With RPBE ΔSCF on r2SCAN+rVV10 geometries, we obtain for a surface Ti atom (bonded to 5 N, and to N of the adsorbate; 0.2 Å above the adsorbate-free surface's top heavy atom) beside the adsorbed product of the step Hf(NMe2)4 → Hf(NMe2)3* + NMe2* on clean (100)-oriented TiN surface (adsorbate coverage of 0.86 per nm²) (remark: its lab check passed, but had no case like this; the program warned about the relaxation's electronic state; the product may have lower forms) a core-level Ti 2p3/2 binding-energy shift (relative to the substrate's own line) of 0.43 eV.
With PBEsol ΔSCF on r2SCAN+rVV10 geometries, we obtain for a surface Ti atom (bonded to H and 8 Si, and to C and Mg of the adsorbate; level with the adsorbate-free surface's top heavy atom) beside intact adsorbed MgCp2 on bare C54-TiSi2(001) (coverage 0.64 per nm²) (remark: its lab check passed, but had no case like this; the thin slab distorts; the surface is metastable, as it has a lower form; partly dissociated, with a bond stretched by over 18%) a core-level Ti 2p3/2 binding-energy shift (relative to the substrate's own line) of 0.57 eV.
Calculations on a Ti atom (in Cl3Ti; bonded to 3 Cl, and to 2 O of the surface) of the adsorbed product of the step O-H* + TiCl4 → O-TiCl3* + HCl on hydroxylated (001) face of anatase-phase TiO2 bearing 4.7 terminal OH groups per square nanometer (adsorbate coverage of 0.78 per nm²) with PBEsol ΔSCF on r2SCAN+rVV10 geometries (remark: not checked against measurements; the real surface's full reconstruction is left out; the product may have lower forms; less sure, as electrons probably drifted into a level that the hole pulls down; less sure for a transition metal in a compound) yield a core-level Ti 2p3/2 binding-energy shift (relative to Ti bonded to 4 Cl in gaseous TiCl4) of -1.62 eV.